{"compound": "La2Pt2In", "space_group": "P4/mbm", "system": "(100)-oriented surface, 11.8 Å thick film", "method": "HSE06 hybrid DFT", "vacuum work function [eV]": 2.63}